## Cs2BaSrCl6 [P4/m]
r2SCAN results
calculated electronic band gap: 5.76 eV